Simulation summary

formula; space group; system; theory; theoretical bandgap energy [eV]; measured
Ga2AlP2As; P3m1; (11-20) surface, 7.8 Å film; GLLB-SC; 2.2; -
rhombohedral Al2TeSe; R3m, No. 160; freestanding sheet, 3-layer; PBE+D3(BJ); 1.2; -
ZrSiO4; I41/amd; (100) surface, 9.9 Å film; PBE0@PBE; 7.1; bulk ZrSiO4 (body-centred tetragonal, I41/amd): band gap = 6.5 eV (approximate experimental value)
aluminum arsenide; -; (110)-oriented slab, ca. 12 Å thick, outermost arsenic exchanged for nitrogen; rSCAN; 0.2; -
PtSeS; -; sheet; HSE03; 2.0; -
trigonal InAl2As3; P3m1, No. 156; -; GGA-PBEsol; 0.8; -
orthorhombic Li2AgSb(100) surface; Cmcm, No. 63; 8.1 Å thick film; GGA-PBE; 0.5; -
GeSc2SeTe3; Imm2; (100) surface, 8.7 Å film; r²SCAN; 0.7; -
InGaTeSe; P2/m; -; GGA-PBE; 0.0; -
monoclinic HZO; P2_1/m, No. 11; -; HSE; 6.0; -
BSb; F-43m; -; GGA-PBE; 0.8; -
AlSnN2Br; -; (100) film, about 7 Å thick (on the ordered crystal's own axes), with Cl for the outermost Br; GGA-PBE; 0.0; -
orthorhombic Ti2WNbSi4; Pmm2, No. 25; -; GGA-PBE; 0.0; -
hexagonal Ir3Pt(0001) surface; P6_3/mmc, No. 194; 4.5 Å thick film; rVV10; 0.0; -
B2 IrAl; Pm-3m; (110) surface, 4.2 Å film; GGA-PBE; 0.0; -
monoclinic Hf3ZrSe8; P2/m, No. 10; freestanding sheet, 2-layer; HSE06@PBE; 1.1; -